According to PBEsol, monoclinic Rb4HIBr2 (No. 10) has a Debye temperature from elastic wave velocities of 133.5 K.
According to HISS+SOC, rhombohedral SrCaCuGa (No. 160) has a DOS near EF (about ±0.2 eV) of 0.619 states/eV per atom and a mean magnitude of the group velocity on the Fermi surface of 4.680 10⁵ m/s.
According to r2SCAN+SOC, orthorhombic NbInSn (No. 63) has a formation enthalpy of -0.02 eV/atom.
According to LDA, orthorhombic PbGe3O8 (No. 65) (remark: without LO-TO splitting) has an ω_max(Γ) of 808 cm⁻¹.
At the PET-OMAD-S (machine-learned potential) level, TaPd6Sb (P4/mmm) shows a wavenumber of the lowest-lying optical phonon at the Brillouin zone centre (negative if imaginary) of 76.93 cm⁻¹.
At the PBEsol level, orthorhombic Sc3GaO (No. 47) (remark: without LO-TO splitting) shows an ω_max(Γ) of 530 cm⁻¹.
According to MACE-MPA-0 (machine-learned potential), tetragonal WPt2 (No. 139) has a wavenumber of the lowest-lying optical phonon at the Brillouin zone centre (negative if imaginary) of 75.65 cm⁻¹.
At the HSE06 level, tetragonal Sc2RuSn (No. 123) (remark: doubtful: it includes the strain energy of another functional's geometry) shows a formation enthalpy of -0.73 eV/atom.
According to PBEsol, orthorhombic IrAsS (No. 29) has a conduction-band effective mass of 0.56 mₑ.
At the PBEsol level, rhombohedral Li4BaSb2 (No. 166) shows an elastic stiffness coefficient c13 of 10.11 GPa, an elastic stiffness coefficient c33 of 68.21 GPa, an elastic stiffness coefficient c44 of 18.37 GPa, a polycrystalline Poisson's ratio ν (Hill average) of 0.189, a polycrystalline P-wave velocity of 3.972 km s⁻¹ and a transverse wave speed cT in a polycrystalline solid of 2.459 km s⁻¹.
According to PET-OMat-S+D3(BJ) (machine-learned potential), tetragonal Sc2O2BrI (No. 99) has an elastic stiffness coefficient c44 of 3.31 GPa and a polycrystalline Poisson's ratio ν (Hill average) of 0.332.
According to MACE-MPA-0 (machine-learned potential), tetragonal HfMn3P2 (No. 107) (cell parameters taken from HfTi3P2) has a wavenumber of the lowest-lying optical phonon at the Brillouin zone centre (negative if imaginary) of 92.22 cm⁻¹.
According to rVV10, InAsS3 (C2/m) (on the lattice of InSbS3) (remark: without LO-TO splitting) has an ω_max(Γ) of 312 cm⁻¹.
According to PBEsol, tetragonal YZnGa2Al4 (No. 123) (remark: without LO-TO splitting) has an ω_max(Γ) of 301 cm⁻¹.
According to PBEsol, orthorhombic niobium monohydride (NbH) (No. 66) has an electron-phonon mass enhancement parameter λ of 0.310 and an electron MFP at 300 K of 13.20 nm.
According to HISS, hexagonal Lu2TeSeH2 (No. 187) (superlattice with 2/2 periodicity) has a theoretical band gap Eg of 2.38 eV.
According to PBEsol+SOC, tetragonal TiPd5Si4 (No. 123) (cell parameters taken from TiRu5Si4) has a DOS near EF (about ±0.2 eV) of 0.540 states/eV per atom, a largest on-site spin moment of 0.367 Bohr magnetons and a highest atom-resolved orbital moment mL in absolute value of 0.004 Bohr magnetons.
According to PET-MAD-S 1.6+D3(BJ) (machine-learned potential), NaLiS (F-43m) has a formation enthalpy of -1.40 eV/atom.
According to r2SCAN, trigonal Nb3TiC2Sn2 (No. 156) has a volume per atom of 15.7 Å^3/atom.
At the LAK level, cubic CsKBr2 (No. 225) shows a formation enthalpy of -2.08 eV/atom.
At the BLYP level, tetragonal TiMoCN (No. 119) (remark: doubtful: it includes the strain energy of another functional's geometry) shows a formation enthalpy of -0.68 eV/atom.
According to Stillinger-Weber (force field), Cd2Zn3S2Te3 (R3m) (+0.8% biaxial strain in the (0001) plane) has a strain-induced change in total energy of 1.241 meV per atom and an average in-plane stress (σxx + σyy)/2 (tensile > 0) of 0.905 GPa.
At the PBEsol level, rhombohedral PdRuF6 (No. 148) (under biaxial strain of -1% in the (0001) plane) (remark: doubtful: a missing or small moment may come from starting with too little spin, or none) shows a spin polarisation near the Fermi level of 14.22 %.
According to HSE06, orthorhombic Sc2AlN3 (No. 71) (under uniaxial strain of -1% in the [001] direction) has a lattice parameter a of 3.068 angstrom, a unit cell dimension b of 4.449 angstrom, a c-axis length of 9.094 angstrom, a theoretical density of 4.252 g/cm^3, a nearest-neighbor distance averaged over all atoms of 2.120 angstrom and a shortest N–neighbor distance in the first coordination shell of 2.085 angstrom.
According to WC, tetragonal Sr2Cu2InSi (No. 99) has a theoretical band gap Eg of 0.00 eV.
According to HSE06, monoclinic Mg2B2C (No. 12) (remark: doubtful) has a volume per atom of 13.2 Å^3/atom.
At the LDA level, hexagonal LiBa2CuP2 (No. 187) (remark: doubtful: the gap is so narrow that the bands may be inverted) shows a hole effective mass mh* harmonically averaged over directions of 0.168 mₑ.
At the PET-MAD-S 1.6 (machine-learned potential) level, SbGa3N2As2 (P3m1) (remark: doubtful: this method may have relaxed the cell to another structure than the given one) shows a K0 of 53 GPa.
At the PBEsol level, tetragonal cadmium tin arsenide (CdSnAs2) (No. 115) shows a wavenumber of the lowest-lying optical phonon at the Brillouin zone centre (negative if imaginary) of 42.61 cm⁻¹, a directionally averaged lattice thermal conductivity κL at 300 K of 8.680 W/(m·K), a κph(300 K) perpendicular to the c axis of 9.137 W/(m·K), a lattice thermal conductivity parallel to c (300 K) of 7.766 W/(m·K) and an average κL at 300 K (isotopically pure) of 8.897 W/(m·K). Measurements on CdSnAs2 (I-42d) find a thermal conductivity of 4 W/(m K) (298 K). Measurements on CdSnAs2 (chalcopyrite, I-42d) find a thermal conductivity of 4 W/(m K) (300 K).
According to PET-OMat-S+D3(BJ) (machine-learned potential), trigonal Sn2SiS2Se4 (No. 156) (under 1 GPa pressure) (remark: without LO-TO splitting) has an ω_max(Γ) of 445 cm⁻¹.
At the r2SCAN level, cubic Be3HgTe4 (No. 215) shows a theoretical minimum direct energy gap of 1.300 eV.
At the PBEsol level, monoclinic Cs3RbAu2P2 (No. 6) (biaxially strained by +3% in the (001) plane, cell otherwise fixed) (remark: doubtful) shows a mean high-frequency relative permittivity of 7.128 and a polarization-averaged long-wavelength refractive index of 2.670.